Computed values

At the r2SCAN level, HfZr₂O₆ [Pnnm, no. 58] shows a ρ of 6.61 g cm⁻³, a decomposition energy ΔE_d (compound minus competing phases) of 56 meV atom⁻¹ and a cohesive energy per atom of 7.57 eV atom⁻¹.